{"formula": "tetragonal Cs2TeCl4Br2(100) slab", "sg": "I4/mmm", "case": "3.8 Å film", "xc": "v2-sregTM", "IP [eV]": 6.31}
{"formula": "cubic Li2NiIn", "sg": "F-43m", "case": "Zn on the Li site (next to 4 Li and 4 Ni), 1 in 16", "xc": "GGA-PBEsol", "electronic DOS in a window of about ±0.4 eV centered on the Fermi energy [states/eV per atom]": 0.450}
{"formula": "tetragonal Ga4N3P", "sg": "I-42m", "case": "C on the N site (site 2 of 2), 8.33% C", "xc": "GGA-PBEsol", "remark": "doubtful", "net spin magnetic moment per cell [μ_B]": 0.333, "largest local magnetic moment (spin contribution) [μ_B]": 0.097}
{"formula": "orthorhombic CdHg3ZnSe5", "sg": "Imm2", "xc": "M05-2X", "calculated widest gap in the density of states around EF [eV]": 2.665, "calculated energy gap between occupied and unoccupied states [eV]": 2.665}
{"formula": "monoclinic Sr4SSe3", "sg": "P2/c", "case": "Cl on the Se site (site 3 of 3), 1 in 12", "xc": "PBEsol+D3(BJ)", "calculated widest gap in the density of states around EF [eV]": 2.393, "calculated energy gap between occupied and unoccupied states [eV]": 0.000}
{"formula": "Pd6AuSb2", "sg": "C2/m", "case": "(010) surface, 4.1 Å film", "xc": "rev-vdW-DF2", "vacuum work function [eV]": 4.92}
{"formula": "rhombohedral Ag2Cu3(10-11) slab", "sg": "R-3m", "case": "7.0 Å film", "xc": "HSE06", "remark": "doubtful: it includes the strain energy of another functional's geometry", "γ_surf [J/m2]": 0.99}
{"formula": "monoclinic MgPd6Ag5", "sg": "C2/m", "case": "neutral Pd vacancy (next to 6 Ag, 2 Mg and 4 Pd), 36-atom cell", "xc": "r²SCAN", "electronic DOS in a window of about ±0.4 eV centered on the Fermi energy [states/eV per atom]": 0.398}
{"formula": "MgPt3", "sg": "Cmmm", "case": "Cd substituting for Mg, 1 in 8", "xc": "HSE06", "electronic DOS in a window of about ±0.4 eV centered on the Fermi energy [states/eV per atom]": 0.540}
{"formula": "rhombohedral KScS2(11-20) slab", "sg": "R-3m", "case": "7.6 Å film", "xc": "HISS", "calculated band gap [eV]": 3.73}
{"formula": "rhombohedral ScInS2", "sg": "R-3m", "case": "Pb on the In site, 1 in 7", "xc": "r²SCAN", "calculated energy gap between occupied and unoccupied states [eV]": 0.000}
{"formula": "orthorhombic Fr2Li2ZnHgSe4", "sg": "C222", "xc": "HSE06", "remark": "doubtful: it includes the strain energy of another functional's geometry", "formation energy per atom [eV atom⁻¹]": -1.09}
{"formula": "rhombohedral Rh3InPbS2", "sg": "R-3m", "xc": "HSE06", "electronic DOS in a window of about ±0.4 eV centered on the Fermi energy [states/eV per atom]": 0.207}
{"formula": "monoclinic HgZn6S5Se2", "sg": "Cm", "case": "N on the S site (site 1 of 5), 1 in 15", "xc": "GGA-PBEsol", "remark": "doubtful: it relaxed to a cell whose proportions differ from the given one's by over 8%", "substitutional energy [eV]": 2.81}
{"formula": "tetragonal Fe5Pt2PdNi2", "sg": "P4mm", "xc": "EAM (force field)", "elastic constant C44 [GPa]": 99.37, "Poisson's ratio νH in the Hill approximation": 0.383}
{"formula": "cubic V2MoIr", "sg": "Fm-3m", "case": "Sn on the vanadium site, 1 in 16", "xc": "r2SCAN+SOC", "electronic DOS in a window of about ±0.4 eV centered on the Fermi energy [states/eV per atom]": 0.982}
{"formula": "monoclinic Ti2HgCl4", "sg": "C2/m", "xc": "LDA", "remark": "doubtful: it includes the strain energy of another functional's geometry", "formation energy per atom [eV atom⁻¹]": -1.48}
{"formula": "hexagonal KSrBi", "sg": "P6_3/mmc", "xc": "HSE06", "remark": "doubtful: the gap is so narrow that the bands may be inverted", "average electron effective mass [m_e]": 0.06}
{"formula": "Mn2SbVO6", "sg": "P21/c", "case": "(010) surface, 5.4 Å film", "xc": "GGA-PBEsol", "remark": "not the ground state", "γ_surf [J/m2]": 0.08}
{"formula": "monoclinic Y2VO5", "sg": "C2/c", "case": "W on the Y site (6-fold site), 1 in 8", "xc": "r²SCAN", "calculated widest gap in the density of states around EF [eV]": 2.521, "calculated energy gap between occupied and unoccupied states [eV]": 0.189}
{"formula": "tetragonal YbNi2B2C", "sg": "I4/mmm", "case": "P on the C site, 1 in 5", "xc": "HSE06", "substitutional energy [eV]": 0.64}
{"formula": "monoclinic Ba2GeO2S2(010) slab", "sg": "P2_1/m", "case": "15.3 Å film", "xc": "N12", "IP [eV]": 5.41}
{"formula": "orthorhombic BaBiAgSSe2", "sg": "Cmcm", "xc": "PET-OMAD-S+D3(BJ) (machine-learned potential)", "mean atomic volume [Å^3/atom]": 24.5}
{"formula": "orthorhombic Ti2V2GaS8(110) slab", "sg": "Imm2", "case": "9.7 Å film", "xc": "HISS", "largest local magnetic moment (spin contribution) [μ_B]": 2.290}